Calculated properties

formula; system; method; remark; result
gaseous TeCl3; name: tellurium trichloride; ωB97M-V//ωB97X-D3(BJ); -; "ΔE for cation relaxation from the neutral equilibrium structure -1.62 eV; E(anion, optimized) − E(anion, neutral geometry) -0.74 eV"
gaseous MnMe2; name: dimethylmanganese; ωB97M-V//ωB97X-D3(BJ); spin-contaminated; ΔE for cation relaxation from the neutral equilibrium structure -1.11 eV
gaseous AsH2(OEt); name: ethoxyarsine; ωB97M-V//ωB97X-D3(BJ); -; ΔE for cation relaxation from the neutral equilibrium structure -1.09 eV
gaseous SiBr(OMe)2; name: bromodimethoxosilicon; ωB97M-V//ωB97X-D3(BJ); -; "ΔE for cation relaxation from the neutral equilibrium structure -1.48 eV; E(anion, optimized) − E(anion, neutral geometry) -1.08 eV"
gaseous InMe3(CO); name: carbonyltrimethylindium; ωB97M-V//ωB97X-D3(BJ); -; ΔE for cation relaxation from the neutral equilibrium structure -1.04 eV
gaseous SiCl(OMe); name: chloro(methoxo)silicon; ωB97M-V//ωB97X-D3(BJ); -; ΔE for cation relaxation from the neutral equilibrium structure -0.63 eV
gaseous LaHCl2; name: dichlorohydridolanthanum; ωB97M-V//ωB97X-D3(BJ); -; "ΔE for cation relaxation from the neutral equilibrium structure -0.74 eV; E(anion, optimized) − E(anion, neutral geometry) -0.08 eV"
gaseous Sn(allyl)Cl3; name: (allyl)trichlorotin; ωB97M-V//ωB97X-D3(BJ); -; "change in cation energy upon geometry optimization from the neutral structure (cation rearranges) -0.62 eV; energy change of the anion on relaxation from the neutral geometry (anion consists of weakly bound fragments) -1.52 eV"